Task: estimate the rVV10 result for neutral v$_{\mathrm{S}}$ (site 6 of 8) in NbWV$_2$S$_8$ in P3m1 (vs. pure elements, 36 atoms/cell).
Answer: E$_{form}$ 1.32 eV

Task: estimate the PET-MAD-S 1.6 (machine-learned potential) result for neutral V$_{\mathrm{Cu}}$ (site 1 of 2) in SrCu in Pnma (Cu-rich case, periodic cell with 32 atoms).
Answer: E$_{form}$ 0.42 eV